Simulation summary

formula  case  method  WBI of the Si–N bond to the leaving group  IAO charge on the central Si atom [e]  IAO partial charge of the leaving nitrogen atom [e]
second intermediate in the aqueous cleavage of the Si-N bond of Si(NHSiH3)2(OH)-NHSiH3 (a cluster model of silicon nitride) by HO2⁻ (keeping its O-O bond)  3 further explicit waters, etchant at 1 mol/L, associative path; at this point: adduct  ωB97M-V/SMD//B3LYP-D4  0.75  1.74  -1.18
second transition structure in the reaction where HF cleaves the Si–N bond of Si(OH)3–NHSiH3 (a molecular model of silicon nitride) in water  2 further explicit waters, etchant at 1 mol/L, associative path; at this point: Si-N breaks  ωB97M-V/SMD//B3LYP-D4  0.22  1.94  -0.97